Si0.9Al0.1O1.95 on top of InAlAs2 by dielectric-dependent PBE0 (remark: a learned potential made the glass; this method failed its lab check) -> calculated band-gap energy of the gate insulator 9.317 eV